Computed values

single Hf adatom at an A step (with a square microfacet) of Al(111) / r2SCAN+rVV10 (remark: this method missed its lab check on barriers; the adatom is metastable, as it's lower once it enters or rearranges the surface; it may sink or react before it hops) / upper-terrace surface diffusion activation energy, hop mechanism 0.113 eV / step-edge diffusion barrier (hopping along the step's foot) 0.325 eV
single Ni adatom at an A step (with a square microfacet) of Ag(111) / r2SCAN+rVV10 (remark: this method missed its lab check on barriers; functionals disagree on its spin) / upper-terrace surface diffusion activation energy, hop mechanism 0.078 eV / step-edge diffusion barrier (hopping along the step's foot) 0.417 eV / activation energy for hopping down over the step edge, starting at the upper edge 0.476 eV / EES (hopping), descent saddle relative to terrace saddle 0.411 eV / step-descent barrier by exchange, from the upper step edge 0.205 eV / excess energy of the exchange-descent transition state over the terrace-diffusion transition state 0.140 eV
a single Fe adatom at a B step (with a triangular microfacet) of Ti(0001) / RPBE (remark: the same calculation in r2SCAN+rVV10 missed its lab check on barriers; the adatom is metastable, as it's lower once it enters or rearranges the surface; functionals disagree on its spin) / upper-terrace surface diffusion activation energy, hop mechanism 0.143 eV / step-edge diffusion barrier (hopping along the step's foot) 0.164 eV / activation energy for hopping down over the step edge, starting at the upper edge 1.299 eV / EES (hopping), descent saddle relative to terrace saddle 1.075 eV / step-descent barrier by exchange, from the upper step edge 0.237 eV / excess energy of the exchange-descent transition state over the terrace-diffusion transition state 0.013 eV